Crystal & Symmetry & Case & Method & Remark & Result \\
\hline
Mo₂CuAl₅ & P4/mmm & - & rSCAN & - & calculated band gap 0.00 eV \\
Mg3Ni2Cu & Cmmm & - & PBEsol & - & G_Hill 29.21 GPa; Hill Young's modulus E_H 79.11 GPa; ν_H 0.354; v_L (polycrystal) 5.090 km s⁻¹; polycrystalline transverse sound velocity 2.420 km s⁻¹; Debye temperature Θ_D from the average sound velocity 335.6 K \\
ordered MgS₀.₂₅Se₀.₇₅ & Pm3̄m & ε_[001] = -1%, uniaxial & r2SCAN & - & strain energy E_s 0.747 meV atom⁻¹; uniaxial stress (+ tensile, − compressive) -1.202 GPa \\
Ce₃FeN & Pm3̄m & - & PBEsol & not the ground state & mean atomic volume 21.0 Å³ per atom \\